r2SCAN meta-GGA gives interstitial hydrogen in amorphous indium silicon oxide (In:Si = 5:1) (sample-averaged) (remark: a learned potential made the glass; the activation energy is too high, to judge by measurements on In-Ga-Zn oxides) a long-range migration barrier from the deepest site (charge +1) of 1.36 eV.
r2SCAN+rVV10 predicts that the etch step (*CH2)SiF2(CH3) + HF(g) + H2O(g) → *CH3 + H2O(g) + SiF3(CH3)(g) (HF breaking the last Si-C back bond, with H2O as the proton's relay) on α-cristobalite SiO2(101) with 4.9 single silanols per nm² (1.63 nm² cell) has a zero-point correction to the activation barrier (from the adsorbed state) of -0.08 eV, a zero-point correction to the transition-state energy (relative to the separated reactants) of 0.12 eV, a zero-point correction to the co-adsorption energy of both molecules before reaction of 0.19 eV and a zero-point correction to the reaction energy (from the separated reactants to the separated products) of 0.08 eV.
r2SCAN+rVV10//rev-vdW-DF2 gives the elementary step MoO2Br2* → MoOBr2* + O* on NH-covered Mo(110) with 10.7 preadsorbed NH per nm² (lateral cell area: 1.12 nm²) (remark: the same calculation in rev-vdW-DF2 missed its lab check on clean surfaces' barriers; the barrier may be far too high, as the path may not begin at the reactant's lowest pose; the layer rearranges into a higher form than its reference, and a lower one may exist) an energy of the transition state relative to the gas-phase reactant of -2.34 eV and an energy of the transition state less that on the clean surface, both relative to the gas of 3.37 eV.
HSE06 hybrid DFT predicts that Ta on Zr's site next to a vacancy of O in monoclinic ZrO2 (space group P21/c) (charge 0, spin 1/2, on the O site with 4 Zr at a mean 2.21 Å, about C1 symmetry, nucleus: O with 4 Zr at 2.11 to 2.34 Å, 3.89 Å from the atom with the most spin) has an isotropic ¹⁷O hyperfine coupling a of -2.56 MHz, an axial ¹⁷O hyperfine coupling b (A∥ = a + 2b) of -1.91 MHz, a quadrupole coupling eQVzz/h of ¹⁷O of -1.26 MHz, a field-gradient asymmetry η of 0.23, a net spin on the atom (in its Voronoi cell) of 0.019 electrons and a net p spin on the atom (in its PAW sphere) of 0.007 electrons.
TASK gives extra F atom at an interstitial site near the amorphous Al2O3/amorphous InGaZn4O7 interface (z = 0.1 Å into a-Al2O3 (z = 0 at interface 1), bonding neighbors: q = +1, 1 Al + 1 Zn, and q = -1, 2 Al) (remark: one site in one model; shallow levels aren't counted; includes a wider rearrangement of the stack; the defect moves or rebonds away from this site) a stable charge across the gap of amorphous InGaZn4O7 of -1 e.
r2SCAN on HSE06 geometries predicts that Al replacing Si neighboring B replacing Si (Al_Si–B_Si) in sinoite (disilicon dinitride oxide) (charge 0, spin 1, about C1 symmetry, nucleus: Si with 1 O at 1.60 Å and 3 N at 1.70 to 1.81 Å, 4.29 Å from the atom with the most spin) has a net spin on the atom (in its Voronoi cell) of -0.004 electrons.
r2SCAN meta-GGA gives Pd replacing Al (Pd_Al) in Y3Al5O12 garnet (Wyckoff 16a site, 6-fold coordinated by O, mean neighbour distance 1.92 Å) a distance from the Pd atom to its nearest neighbour, O (charge -2) of 2.22 Å, a displacement of the Pd atom from the lattice site (charge -2) of 0.02 Å, a distance from the Pd atom to its nearest neighbour, O (charge -3) of 2.06 Å and a displacement of the Pd atom from the lattice site (charge -3) of 1.06 Å.
r2SCAN-D4//ωB97X-D3(BJ) predicts that the post-reaction complex of the ligand exchange Rh(CH2CHCH2)3 + TiCl4 → Rh(CH2CHCH2)2Cl + Ti(CH2CHCH2)Cl3 in the gas phase (calculated as a singlet) (remark: not checked against measurements) has an enthalpy at 298 K relative to the separated reactants of -5.6 kJ/mol.
HSE06 hybrid DFT predicts that Ge on Al's site in InAlP2 (space group P-4m2) (remark: a charge may not be stable; this method missed its lab check on levels) has a zero phonon line (hole capture at charge 0) of 1.92 eV, a relaxation energy (hole capture at charge 0) of 0.28 eV, a mean phonon energy (hole capture at charge 0) of 38 meV, a lower bound on the Huang Rhys factor (hole capture at charge 0) of 7.3, a classical barrier to nonradiative capture (hole capture at charge 0) of 2.44 eV and an emission peak if radiative (hole capture at charge 0) of 1.64 eV.
LAK with a full core hole on r2SCAN geometries predicts that an O atom (neighbours Ga at 1.93 Å (which has 4 O), In at 2.22 Å (6 O), Zn at 2.22 Å (4 O), In at 2.34 Å (6 O); 3.91 Å from the defect) at an O vacancy (charge +2; the missing O was bonded to 1 In and 2 Ga; nearest metals In at 1.9 Å, Ga at 2.5 Å, Ga at 2.6 Å, Ga at 3.0 Å and Ga at 3.3 Å) in amorphous InGaZnO_x (In/Ga/Zn molar ratio 2/3/1) (1 eV broadening applied, energy calibrant: measured ZnO peak) (remark: not checked against measurements; a learned potential made the glass) has a peak cross-section of the O K-edge absorption (the only peak) of 1.26 Mb.
r2SCAN ΔSCF on r2SCAN+rVV10 geometries gives a C atom (bonded to 3 H and C) of intact adsorbed acetic acid on AlN(0001), with three F for every four top Al atoms (coverage 1.00 per nm²) (remark: its lab check passed, but had no case like this; the slab has an unscreened polarization field; the slab's own field lowers the top's lines by roughly 0.55 eV against the substrate's; a bond of the surface opens) a core-level C 1s binding energy (from the vacuum level of the adsorbate-free surface, calibrated to one measured line) of 292.14 eV.
rev-vdW-DF2 predicts that interstitial Cl in the subsurface of Si-terminated NbSi2(10-12) (most stable subsurface site at depths of 2.15 to 4.3 Å, 1.0 Cl per nm²) (remark: metastable, as a structure with a displaced host atom lies over 1 eV lower) has a vibrational frequency of Cl in the fixed host (lowest of three modes) of 199 cm⁻¹, a vibrational frequency of Cl in the fixed host (middle of three modes) of 298 cm⁻¹ and a vibrational frequency of Cl in the fixed host (highest of three modes) of 450 cm⁻¹.
r2SCAN-D4/SMD//B3LYP-D4 predicts that Si-H cleavage by HF2⁻(aq) in SiH2(OH)-H (3 added explicit waters, c(etchant) = 1 mol/L, along the associative path) (remark: this method missed its lab check) has a Gibbs energy of the reactant complex relative to the separated reactants (25 °C) of 12.6 kJ/mol, a Gibbs energy of the first transition state relative to the separated reactants (Si-F forms, 25 °C) of 38.6 kJ/mol, a Gibbs energy of the intermediate relative to the separated reactants (adduct, 25 °C) of 26.7 kJ/mol, a Gibbs energy of the second transition state relative to the separated reactants (Si-H breaks and H transfer, 25 °C) of 36.7 kJ/mol and a Gibbs energy of the product complex relative to the separated reactants (25 °C) of -92.4 kJ/mol.
harmonic transition-state theory on RPBE//rev-vdW-DF2 predicts that the reaction Co(acac)* + H* → Co* + Hacac* on Co/Si-terminated CoSi2(110) (Hacac: acetylacetone (enol), acac: acetylacetonate) (remark: the saddle is only one stage's, and another may be higher; DFT didn't follow the whole path) has a log10 of the forward rate constant in s⁻¹ (200 °C, per site at unit coverages) of -1.5, a log10 of the forward rate constant in s⁻¹ (300 °C, per site at unit coverages) of 1.1, a log10 of the forward rate constant in s⁻¹ (400 °C, per site at unit coverages) of 2.9 and a log10 of the backward rate constant in s⁻¹ (300 °C, per site at unit coverages) of 0.6.
optB88-vdW//rev-vdW-DF2 gives the reaction Al(CH3CH(CH2)CH3)3* → Al(CH3CH(CH2)CH3)2* + CH3CH(CH2)CH3* on Al-terminated RuAl(100) precovered with 1.9 Me-amd per nm² (1.61 nm² cell, Me-amd: N,N'-dimethylacetamidinate) (remark: the same calculation in rev-vdW-DF2 missed its lab check on clean surfaces' barriers; the barrier may be far too high, as the path may not begin at the reactant's lowest pose; the saddle has no imaginary mode on a rigid slab; the clean surface was searched harder than the layer) an energy of the transition state less that on the clean surface, both relative to the gas of 0.08 eV.
TASK predicts that an O vacancy near the interface of amorphous Al2O3 on amorphous SiO2 (3.2 Å into the amorphous Al2O3 from interface 2, at a site bonded to 3 Al) (remark: one site in one model; shallow levels aren't counted; a lower structure may be missing) has a stable charge with the Fermi level at the VBM of amorphous Al2O3 of 2 e and a stable charge with the Fermi level at the CBM of amorphous Al2O3 of -1 e.